DFT results

SnHfSiGeO7 [P1], -3.6% uniaxial strain along [001]; PET-OMAD-S (machine-learned potential); volume: 12.8 Å³/atom
Mg2GeSiN4 [I-4]; RPA@r2SCAN; formation energy: -0.98 eV/atom
SrAl [Cmcm]; DFT (r2SCAN); volume: 33.9 Å³/atom
Y3LuB4 [Cm], -0.8% biaxial strain in the (001) plane; DFT-PBEsol; volume: 17.2 Å³/atom